* tetragonal AlB4N5 in I-4, tetragonal: GFN1-xTB (tight binding) lowest Γ-point phonon frequency excluding acoustic modes (imaginary reported as negative) 383.3 cm-1
* Ni2CuSb in Fm-3m: BEEF-vdW (remark: without LO-TO splitting) highest phonon wavenumber at q = 0 (without LO–TO splitting) 200 cm-1
* monoclinic Mg3Zn2Se5 in C2/m, monoclinic: GGA-PBEsol lowest Γ-point phonon frequency excluding acoustic modes (imaginary reported as negative) 21.05 cm-1
* hexagonal Ni2InSn in P63/mmc, hexagonal: r2SCAN meta-GGA a-axis lattice constant 4.255 angstrom, unit-cell edge length c 8.135 angstrom, density 9.139 g/cm3, average nearest-neighbour interatomic distance 2.603 angstrom